ordered Ba₀.₅Sr₀.₅AuAs in P-6m2, superlattice with 2/2 periodicity; optPBE-vdW; volume per atom 27 Å³ per atom